* Ir3Se2Te4(110) slab (C2/m), t_film = 15.4 Å: DFT-PBEsol density of states N(E) averaged over approximately EF ± 0.2 eV 0.340 states/eV per atom